Calculated properties

Q: What does N12 give for CaSrBa₂Se₃S (C2/m) (C2/m order with 42% unlike pairs) (remark: doubtful: it includes the strain energy of another functional's geometry)?
A: The energy relative to the Pm ordering is 0.015 meV atom⁻¹.

Q: What does HSE06 give for intermetallic SrCaAgMg (P2₁/m) (remark: doubtful: it includes the strain energy of another functional's geometry)?
A: The energy relative to the Pm ordering is -20.98 meV atom⁻¹.

Task: estimate the PET-OMAD-S (machine-learned potential) result for VMo3B4 (Cmc21) (Cmc21 order with 40% unlike pairs).
Answer: energy relative to the Pm ordering 0.860 meV atom⁻¹

Q: What does vdW-DF-cx give for ordered Ta₀.₅Nb₀.₅S₂ (Pc) (remark: doubtful: it includes the strain energy of another functional's geometry)?
A: The energy relative to the Pm ordering is 1.474 meV atom⁻¹.